First-principles data

compound	space group	system	functional	remark	electron effective mass [m0]
ZrPt2S2Se4	Cm	sheet, 1 layer	optB88-vdW	-	0.74
In3GaTeSe3	Pm	sheet, 2 layers	HSE06+D3(BJ)	-	0.16
InCd$_{2}$NaS$_{4}$	I-42m, No. 121	-	DFT (LDA)	-	0.16
Mo$_{2}$CaSrO$_{8}$	I-4, No. 82	-	DFT (r2SCAN)	-	2.75
CuCsS	Cmcm, No. 63	-	DFT-PBEsol	-	0.35
Na2PuCl6	C2/m	-	DFT (r2SCAN)	doubtful: the run may have ended in a false, metastable or unconverged electronic or spin state	6.85
SrCs$_{2}$Se$_{2}$O$_{8}$	R-3m, No. 166	-	DFT-PBEsol	-	0.50
IrAsTe	P21/c	-	DFT (r2SCAN)	-	0.46